Relaxed structures from a DFT study of Ga on C's site in SiC (P63mc)

They can include metastable forms and reference structures, such as a clean host or a free molecule. Learned potentials proposed many of the starting structures, and made any amorphous part.

A periodic cell (C47GaSi48, charge +5), relaxed in r2SCAN with forces of up to 0.14 eV/Å left:
96
Lattice="0 0 10.0772 9.2335 5.3309 0 0 10.6619 0" pbc="T T T"
Si 3.089 5.347 0.002
Si 1.556 7.984 -0.001
Si 4.607 7.993 0
Si 6.156 10.678 -0.001
Si 4.639 13.324 0.002
Si 7.689 13.315 0.001
C 1.57 2.68 1.866
C 0.006 5.331 1.89
C 3.089 5.333 1.885
C 6.162 5.331 1.891
C 1.544 7.991 1.882
C 4.619 8 1.885
C 7.673 8.011 1.864
C 0.005 10.631 1.865
C 3.083 10.662 1.889
C 6.157 10.663 1.882
C 4.627 13.331 1.885
C 7.702 13.322 1.885
Si 0.003 1.776 2.004
Si 4.621 4.442 2.506
Si 1.55 4.468 2.487
Si 0.005 7.109 2.506
Si 3.083 7.11 2.495
Si 6.135 7.101 2.488
Si 1.564 9.754 2.484
Si 4.623 9.773 2.506
Si 7.693 9.8 2.485
Si 3.108 12.43 2.486
Si 6.162 12.437 2.495
Si 7.681 15.085 2.488
Ga 0.009 1.773 4.353
C 4.629 4.447 4.407
C 1.543 4.462 4.396
C 0.004 7.102 4.407
C 3.082 7.113 4.393
C 6.143 7.103 4.398
C 1.566 9.762 4.394
C 4.616 9.776 4.407
C 7.699 9.799 4.395
C 3.097 12.427 4.395
C 6.162 12.434 4.393
C 7.686 15.091 4.399
Si 7.691 13.263 5.05
Si 0.004 5.347 5.061
Si 6.149 5.325 5.062
Si 3.13 5.367 5.051
Si 1.549 7.933 5.053
Si 4.563 8.022 5.05
Si 3.096 10.653 5.061
Si 6.107 10.699 5.053
Si 4.675 13.351 5.051
Si 1.926 2.887 5.206
Si 7.331 8.215 5.193
Si 0.009 10.227 5.197
C 0.006 5.338 6.925
C 3.088 5.337 6.923
C 6.156 5.328 6.926
C 1.547 7.991 6.924
C 4.615 7.997 6.923
C 3.09 10.659 6.925
C 6.157 10.667 6.924
C 4.629 13.328 6.924
C 7.698 13.321 6.923
C 1.546 2.666 6.96
C 7.7 7.999 6.956
C 0.008 10.661 6.956
Si 0.005 3.591 7.562
Si 3.146 3.59 7.596
Si 1.549 6.215 7.572
Si 4.626 6.227 7.572
Si 7.67 6.202 7.561
Si 0.007 8.817 7.592
Si 3.079 8.884 7.572
Si 6.104 8.919 7.59
Si 1.578 11.531 7.562
Si 7.697 11.546 7.572
Si 4.621 11.556 7.572
Si 6.169 14.215 7.571
C 0.006 3.558 9.443
C 7.697 6.218 9.441
C 1.548 11.549 9.443
C 3.104 3.566 9.462
C 1.548 6.215 9.453
C 4.626 6.223 9.453
C 0.005 8.862 9.458
C 3.08 8.886 9.453
C 6.141 8.896 9.457
C 7.699 11.546 9.453
C 4.62 11.555 9.453
C 6.167 14.216 9.453
Si 1.566 2.678 9.993
Si 7.677 8.009 9.993
Si 0.005 10.635 9.993
Si 0.006 5.343 10.073
Si 6.151 5.325 10.074
Si 3.094 10.656 10.073
